Calculated properties

ScNbOSe3 (C2/m, no. 12); r²SCAN+rVV10; theoretical density: 5.90 g/cm^3; formation energy with respect to competing phases: 192 meV/atom; crystal binding energy relative to isolated atoms: 5.35 eV per atom; total DOS at the Fermi energy: 0.11 per eV per atom
Rh2SbTe6 (Pmn2_1, no. 31); r²SCAN+rVV10; theoretical density: 7.50 g/cm^3; formation energy with respect to competing phases: 51 meV/atom; crystal binding energy relative to isolated atoms: 3.59 eV per atom; total DOS at the Fermi energy: 0.29 per eV per atom
Au2Al3Si5 (C2/c); r2SCAN; theoretical density: 5.28 g/cm^3; formation energy with respect to competing phases: 42 meV/atom; crystal binding energy relative to isolated atoms: 4.28 eV per atom; total DOS at the Fermi energy: 0.16 per eV per atom
Fe7Co3Al10 (P4/mmm, no. 123); r2SCAN; theoretical density: 5.70 g/cm^3; formation energy with respect to competing phases: 14 meV/atom; crystal binding energy relative to isolated atoms: 4.46 eV per atom; total DOS at the Fermi energy: 0.22 per eV per atom
Fe5Pd (P-3m1, no. 164); r2SCAN; theoretical density: 8.53 g/cm^3; formation energy with respect to competing phases: 35 meV/atom; crystal binding energy relative to isolated atoms: 4.58 eV per atom; total DOS at the Fermi energy: 0.40 per eV per atom
MnPdAl (P4/mmm, no. 123); r2SCAN; theoretical density: 7.14 g/cm^3; formation energy with respect to competing phases: 70 meV/atom; crystal binding energy relative to isolated atoms: 4.19 eV per atom; total DOS at the Fermi energy: 0.33 per eV per atom
MgSn2Sb2 (P-3m1), no spin; r²SCAN+rVV10; theoretical density: 5.46 g/cm^3; crystal binding energy relative to isolated atoms: 3.01 eV per atom; total DOS at the Fermi energy: 0.081 per eV per atom
PtGa2SiS6 (P2_1/c, no. 14); r²SCAN+rVV10; theoretical density: 4.00 g/cm^3; formation energy with respect to competing phases: 56 meV/atom; crystal binding energy relative to isolated atoms: 4.23 eV per atom